Within DD-PBE0 on HSE06 geometries, As on Si's site next to Pt on Si's site in diamond cubic Si (space group Fd-3m) (charge -1, spin 1, about C3v symmetry, nucleus: Si with 4 Si at 2.36 to 2.37 Å, 3.8 Å from the atom with the most spin, mean of 6 alike) (remark: the ground state is unsure; sensitive to the k-mesh; rough, as it's sensitive to the k-mesh; the isotropic part lacks core polarization) is found to have an isotropic HFCC of ²⁹Si of -18.8 MHz and an anisotropic part b of the silicon-29 hyperfine interaction (where A∥ = a + 2b) of -1.68 MHz. The vacancy-oxygen pair (V_Si–O_i) in beta-silicon nitride (charge +3, spin 1/2, about C1 symmetry, nucleus: Si with 4 N at 1.71 to 1.77 Å, 2.68 Å from the atom with the most spin) was studied in HSE (remark: the isotropic part lacks core polarization), where its isotropic HFCC of ²⁹Si equals -35.2 MHz and its anisotropic part b of the silicon-29 hyperfine interaction (where A∥ = a + 2b) equals -3.87 MHz. An iron dopant on a silicon site (FeSi) in 4H-silicon carbide (4H polytype, charge +1, spin 3/2, on the hexagonal site of Si, about C3v symmetry, nucleus: Si with 4 C at 1.87 to 1.91 Å, 3.09 Å from the atom with the most spin, mean of 6 alike) was studied in DD-PBE0 on HSE06 geometries (remark: the ground state is unsure; the isotropic part lacks core polarization), where its isotropic HFCC of ²⁹Si equals -8.89 MHz and its anisotropic part b of the silicon-29 hyperfine interaction (where A∥ = a + 2b) equals -0.78 MHz.